Computed values

Q: What does HSE06 give for K₂PbSnSb₂ in P3m1?
A: The calculated band gap E_g is 0.14 eV.

Q: What does r²SCAN+rVV10 give for β-Pb3(PO4)2 in R-3m?
A: The calculated band gap E_g is 3.81 eV.

Q: What does r²SCAN give for Ba6Zn5Ga in Cmmm?
A: The calculated band gap E_g is 0.00 eV.

Q: What does HSE06 give for Na₆PtAs₂ in R3̄m?
A: The calculated band gap E_g is 0.50 eV.

Task: estimate the HSE06 result for BaTiN₂ in P4/nmm.
Answer: calculated band gap E_g 1.74 eV

Task: estimate the HSE06 result for CsPbNbS₄ in P2₁/m.
Answer: calculated band gap E_g 3.00 eV

Q: What does r²SCAN+rVV10 give for Cs₄CeY₃Se₈ in R3̄m?
A: The calculated band gap E_g is 0.72 eV.

Q: What does HSE06 give for FrAsSe₃ in P2₁?
A: The calculated band gap E_g is 2.15 eV.

Q: What does HSE06 give for La₄ON₂ in R3̄m?
A: The calculated band gap E_g is 0.00 eV.

Task: estimate the HSE06 result for BaAl₂Ge₂O₈ in C2/c.
Answer: calculated band gap E_g 5.93 eV

Task: estimate the r²SCAN+rVV10 result for Ag₈GeTe₆ in Pmn2₁.
Answer: calculated band gap E_g 0.36 eV
In the lab, Ag8GeTe6 (F-43m) shows an optical gap of 0.47 eV (295 K, absorption edge).

Q: What does HSE06 give for CsTaVS₅ in P1̄?
A: The calculated band gap E_g is 1.43 eV.